- S substituting for Al at the Σ3 (112)[1-10] symmetric tilt grain boundary in L12 Al3Sc, 0.61 solute atoms per nm²: r²SCAN (remark: not checked against measurements) lowest segregation energy relative to the same kind of site in bulk Al3Sc (negative if bound) -1.53 eV